Calculated properties

| crystal | symmetry | theory | electron effective mass along c [mₑ] | electron mass parallel to the a-axis [mₑ] | electron effective mass m$_e$* along the b direction [mₑ] |
|---|---|---|---|---|---|
| AuCs$_3$Ge$_4$ | Pmmn, orthorhombic | DFT-r2SCAN | 0.41 | 1.0 | 1.0 |